DFT results

formula  space group  system  theory  remark  result
Ga5Al2Sb7  R3m  neutral Ga vacancy (site 4 of 5), 42-atom cell  GGA-PBEsol  doubtful: it relaxed to a cell whose proportions differ from the given one's by over 8%  net spin moment of the cell 0.951 μB; largest spin moment on one atom 0.092 μB
MnZn2WO6  No. 146  Ag_Mn center, 1 out of 4  r²SCAN+rVV10  not the ground state  net spin moment of the cell 14 μB; largest spin moment on one atom 4.001 μB
bandylite (H4CuBO4Cl)  -  Cl_Cu× center, periodic cell with 44 atoms  GGA-PBEsol  doubtful  net spin moment of the cell 4 μB
K2LiScCl6  I4/m  Ba substituting for K, 1 in 10  r²SCAN+rVV10  -  net spin moment of the cell 1 μB; largest spin moment on one atom 0.171 μB
MnCl2Br2  No. 2  Bi_Mn center, 1 out of 6  mTASK  -  net spin moment of the cell 14 μB; largest spin moment on one atom 3.657 μB
Ca5Ge3O11  No. 2  Bi_Ge center (site 3 of 3), 1 out of 6  GGA-PBEsol  -  net spin moment of the cell 1 μB; largest spin moment on one atom 0.307 μB
wolframite InTaO4  P2/c  Ir substituting for Ta, 1 in 4  LDA  -  net spin moment of the cell 2 μB; largest spin moment on one atom 1.021 μB
LiThNSe  No. 166  Pb_Li center, 1 out of 8  r²SCAN  doubtful: the moment doesn't fit the electron count, so bands are partly filled on this k-mesh  net spin moment of the cell 0.556 μB; largest spin moment on one atom 0.085 μB